bare (100)-oriented TiN surface, ordered monolayer of the carboxylic acid C12H22O2 (R-COOH → RCOO* + ½ H2, R = undec-10-enyl) / rev-vdW-DF2 (remark: not checked against measurements; a small difference, which magnifies errors) / reaction energy per additional molecule as coverage goes from 3.20 to 3.74 nm⁻² (negative if favourable): -3.9 eV / reaction energy per additional molecule as coverage goes from 3.74 to 4.48 nm⁻² (negative if favourable): -3.2 eV
bare (110)-oriented RuAl surface, ordered monolayer of the phosphonic acid C11H23O3P (R-PO(OH)2 → RPO3H* + ½ H2, R = undec-10-enyl) / optB88-vdW on rev-vdW-DF2 geometries (remark: not checked against measurements; r2SCAN+rVV10's magnetism here may be an artefact; a small difference, which magnifies errors) / reaction energy per additional molecule as coverage goes from 3.19 to 3.99 nm⁻² (negative if favourable): -3.0 eV
clean Al(111) single-crystal surface, ordered monolayer of the alkyne C6H10 (R-C≡CH → RCC* + ½ H2, R = butyl) / BEEF-vdW on rev-vdW-DF2 geometries (remark: not checked against measurements; a thicker slab binds a little more weakly; a small difference, which magnifies errors) / reaction energy per additional molecule as coverage goes from 3.63 to 4.15 nm⁻² (negative if favourable): -0.6 eV / reaction energy per additional molecule as coverage goes from 4.15 to 4.84 nm⁻² (negative if favourable): -0.4 eV
bare wurtzite ZnO(10-10), ordered monolayer of C6H6O (R-OH → RO* + H*, R = phenyl, H* on a surface anion) / rev-vdW-DF2 (remark: not checked against measurements; a small difference, which magnifies errors) / reaction energy per additional molecule as coverage goes from 2.39 to 2.98 nm⁻² (negative if favourable): -2.3 eV / reaction energy per additional molecule as coverage goes from 2.98 to 3.98 nm⁻² (negative if favourable): -0.8 eV
clean Cu(100) single-crystal surface, ordered monolayer of the carboxylic acid C13H23F3O2 (R-COOH → RCOO* + ½ H2, R = 12,12,12-trifluorododecyl) / BEEF-vdW on rev-vdW-DF2 geometries (remark: not checked against measurements; a small difference, which magnifies errors) / reaction energy per additional molecule as coverage goes from 3.16 to 3.94 nm⁻² (negative if favourable): -1.0 eV / reaction energy per additional molecule as coverage goes from 3.94 to 4.51 nm⁻² (negative if favourable): -2.4 eV
bare (101̄0)-oriented GaN surface, ordered monolayer of the thiol C11H25NS (R-SH → RS* + H*, R = 11-aminoundecyl, H* on a surface anion) / r2SCAN+rVV10 on rev-vdW-DF2 geometries (remark: not checked against measurements; a small difference, which magnifies errors) / reaction energy per additional molecule as coverage goes from 2.43 to 3.04 nm⁻² (negative if favourable): -4.1 eV / reaction energy per additional molecule as coverage goes from 3.04 to 4.06 nm⁻² (negative if favourable): -4.0 eV
Ge(111), with one H on each top Ge atom, ordered monolayer of the alkene C14H28 (Ge-H* + R-CH=CH2 → Ge-CH2CH2R*, R = dodecyl) / rev-vdW-DF2 (remark: not checked against measurements; a small difference, which magnifies errors) / reaction energy per additional molecule as coverage goes from 3.61 to 4.81 nm⁻² (negative if favourable): -2.5 eV
adsorbate-free rutile-type GeO₂(110), ordered monolayer of the thiol C10H5F17S (R-SH → RS* + H*, R = 1H,1H,2H,2H-perfluorodecyl, H* on a surface anion) / BEEF-vdW on rev-vdW-DF2 geometries (remark: not checked against measurements; sensitive to the slab's thickness; a small difference, which magnifies errors) / reaction energy per additional molecule as coverage goes from 2.24 to 2.80 nm⁻² (negative if favourable): -2.5 eV / reaction energy per additional molecule as coverage goes from 2.80 to 3.74 nm⁻² (negative if favourable): -0.3 eV